{"compound": "CH3CH2OH adsorbed on Ru(0001) precovered with 2.9 CH2CHCH2 per nm²", "system": "1.02 nm² cell", "method": "rev-vdW-DF2", "r_max(C–H), adsorbate-internal bonds [Å]": 1.11, "C-C bond length of the adsorbed species [Å]": 1.51, "intra-adsorbate C–O bond length [Å]": 1.45, "intra-adsorbate O–H bond length [Å]": 0.99}